Computed values

Calculations on an O atom (bonded to 2 Ga and 1 Zn; 2.77 Å from the defect) at an O vacancy (charge +2; the missing O was bonded to 1 In, 1 Ga and 1 Zn; nearest metals Zn at 1.8 Å, In at 2.3 Å, Ga at 2.5 Å, Ga at 3.5 Å and In at 4.0 Å) in low-density amorphous InGaZnO4 (5.24 g/cm³) with HSE06 on r²SCAN geometries (remark: such values missed their lab check; a learned potential made the glass; includes a lasting rearrangement of the glass) yield a quadrupole coupling C_Q of ¹⁷O of 5.04 MHz.